First-principles data

At the DFT-PBEsol level, Ag2MgC2O6 [R-3] shows a formation energy of -1.4 eV per atom.

At the DFT-PBEsol level, the Ir-Co-Ni compound Ir2Co8Ni [C2/m] shows a formation energy of 0.0 eV per atom.

At the DFT-r2SCAN level, Rh2Pd2SbAs [P4mm] shows a formation energy of -0.5 eV per atom.

According to MACE-MPA-0 (machine-learned potential), V2MnGa [Ama2] has a formation energy of -0.2 eV per atom.

At the BEEF-vdW level, TiPt3Au2 [Cmmm] shows a formation energy of -0.4 eV per atom.

At the WC level, mercury carbide (Hg2C) [Fm-3m] shows a formation energy of 1.5 eV per atom.

At the DFT-HSE06 level, platinum palladium cobalt silicide (PtPdCo6Si4) [Pm] (remark: doubtful: it includes the strain energy of another functional's geometry) shows a formation energy of -0.4 eV per atom.

At the MS-PBEl level, TiTaNiAl5 [P2] (remark: doubtful: it includes the strain energy of another functional's geometry) shows a formation energy of -0.3 eV per atom.